compound & case & theory & result \\
\hline
the intermediate in the aqueous cleavage of the In-O bond of In(OH)2(H2O)-OSn(OH)3 (a cluster model of an oxide of In, Ga, Zn or Sn, such as IGZO or ITO) by H2O2 (keeping its O-O bond) & 3 further explicit waters, etchant at 1 mol/L, a path on which the metal first binds the new group; at this point: with the bond whole and a new group other than water on the metal & B3LYP-D4/C-PCM & In-O distance (bond to the leaving group) 2.170 Å \\
second intermediate in the aqueous cleavage of the In-O bond of In(OH)2(H2O)-OIn(OH)2(H2O) (a cluster model of In2O3) by acetic acid & 3 further explicit waters, etchant at 1 mol/L, a path on which the metal first binds the new group; at this point: with the bond whole and a new group other than water on the metal & B3LYP-D4/C-PCM & In-O distance (bond to the leaving group) 2.140 Å \\
third transition state in the aqueous cleavage of the In-O bond of In(OH)2(H2O)-OIn(OH)2(H2O) (a cluster model of In2O3) by oxalic acid & 3 further explicit waters, etchant at 1 mol/L, a path on which the metal first binds the new group; at this point: In-O breaks & B3LYP-D4/C-PCM & In-O distance (bond to the leaving group) 2.914 Å; magnitude of the imaginary frequency 66 cm-1 \\